Simulation summary

amorphous InGaZnO4 (cooled at 270 K/ps), O atom (bonded to 1 In and 3 Zn; 2.95 Å from the defect) at an O vacancy holding one H (charge -1; as H on metal; the missing O was bonded to 1 In, 1 Ga and 2 Zn; nearest metals Ga at 1.9 Å, In at 2.2 Å, Zn at 2.2 Å, Zn at 2.7 Å and Zn at 3.6 Å)
functional: LAK on r2SCAN geometries
remark: such values missed their lab check; a learned potential made the glass; it may ionize in a larger cell; metals trap two of the electrons, and in HSE06 such forms are almost never as stable as charge +1
quadrupole coupling C_Q of ¹⁷O: 1.23 MHz